{"formula": "Ba2InHfO6", "sg": "#225", "xc": "r2SCAN meta-GGA", "plasma energy ħω_p [eV]": 2.08, "square root of the mean-square Fermi velocity [×10⁵ m/s]": 2.10, "ρλ [×10⁻¹⁶ Ω m²]": 25.3, "spin polarization of the current [%]": -100}
{"formula": "ordered ZrRhCuIn0.5Al0.5", "sg": "#115", "xc": "r2SCAN meta-GGA", "In-site Vzz [×10²¹ V/m²]": 0.22, "EFG asymmetry parameter η at the In site": 0.00, "modulus of the indium nuclear quadrupole coupling e²Qq/h [MHz]": 4.20, "highest nuclear quadrupole resonance frequency of indium [MHz]": 0.699, "Al-site Vzz [×10²¹ V/m²]": 0.17, "EFG asymmetry parameter η at the Al site": 0.00}
{"formula": "Cs2B2S3O13", "sg": "P21/c", "xc": "r2SCAN meta-GGA", "conduction-band effective mass [mₑ]": 0.57}
{"formula": "Ta2NbZn", "sg": "#11", "xc": "r2SCAN meta-GGA", "C46 [GPa]": -5.2}
{"formula": "NiRhNbO6", "sg": "#102", "xc": "r²SCAN+U", "Ni-site Vzz [×10²¹ V/m²]": -3.17, "EFG asymmetry parameter η at the Ni site": 0.00, "modulus of the nickel nuclear quadrupole coupling e²Qq/h [MHz]": 12.4, "highest nuclear quadrupole resonance frequency of nickel [MHz]": 6.22, "Rh-site Vzz [×10²¹ V/m²]": 12.3, "EFG asymmetry parameter η at the Rh site": 0.17}
{"formula": "SrCuScSeS2", "sg": "Cmcm", "xc": "r2SCAN meta-GGA", "VB1–VB2 splitting [eV]": 0.03}
{"formula": "C4H13Cl2N5O2", "sg": "#15", "xc": "r²SCAN+rVV10", "VB1–VB2 splitting [eV]": 0.08}
{"formula": "Sc4Pd2ZnIn", "sg": "#166", "xc": "r2SCAN meta-GGA", "ε″ (interband, 3 eV)": 8.0, "ε″ (interband, 5 eV)": 12}
{"formula": "Ca2Sb2O7 (calcium pyroantimonate)", "sg": "#227", "xc": "r2SCAN meta-GGA", "mean Bader atomic volume of calcium [Å³]": 11.7, "mean Bader atomic volume of antimony [Å³]": 8.8, "mean Bader atomic volume of oxygen [Å³]": 13.9}
{"formula": "Y5Mg", "sg": "Cm", "xc": "r2SCAN meta-GGA", "shortest Y–Mg bond length [angstrom]": 3.38, "NN Y–Y separation [angstrom]": 3.42}
{"formula": "Pr9Ga4", "sg": "#87", "xc": "r2SCAN meta-GGA", "C11 [GPa]": 66.8, "C12 [GPa]": 43.4, "C13 [GPa]": 27.7, "C33 [GPa]": 70.2, "C44 [GPa]": 24.4, "C66 [GPa]": 29.8}
{"formula": "Zr3InN", "sg": "Pmmm", "xc": "r2SCAN meta-GGA", "reflectivity at 450 nm [%]": 50, "reflectivity at 550 nm [%]": 51, "reflectivity at 633 nm [%]": 53, "reflectivity at 650 nm [%]": 53}
{"formula": "Zn3Ga7", "sg": "C2/m", "xc": "r2SCAN meta-GGA", "ε″ (interband, 3 eV)": 8.2, "ε″ (interband, 5 eV)": 1.5}
{"formula": "Ac4NiAl3O12", "sg": "I4/mmm", "xc": "r²SCAN+U", "hull distance [meV per atom]": 24, "theoretical density [g/cc]": 8.84, "formation energy per atom including spin-orbit coupling [eV/atom]": -3.355}
{"formula": "Hf3Mn2Al", "sg": "#123", "xc": "r2SCAN meta-GGA", "average imaginary part of the interband relative permittivity (800–2500 nm)": 19}
{"formula": "Cs3Ta2S11", "sg": "#14", "xc": "r²SCAN+rVV10", "VB1–VB2 splitting [eV]": 0.00}